At the r²SCAN+rVV10 level, the 180° domain wall on (100) in polar orthorhombic (Pca21) ZrO2 (with the tetragonal pattern reversed and the polar layers in register, strained across the polar axis by 0% along a and +3% along b) shows an average zirconium bond length within a domain of 2.175 Å, a mean Zr bond length at the domain wall of 2.181 Å and a d_mean(Zr) at the domain-wall-motion transition state of 2.175 Å. At the r²SCAN+rVV10 level, the 180° domain wall on (100) in polar orthorhombic (Pca21) Zr0.75Hf0.25O2 (with the tetragonal pattern kept and the polar layers shifted by half a cell, cations ordered with one Hf in each 12-atom cell) shows an average zirconium bond length within a domain of 2.160 Å, an average hafnium bond length within a domain of 2.144 Å, a mean Hf bond length at the domain wall of 2.142 Å, a mean Zr bond length at the domain wall of 2.175 Å, a d_mean(Zr) at the domain-wall-motion transition state of 2.164 Å and a d_mean(Hf) at the domain-wall-motion transition state of 2.116 Å.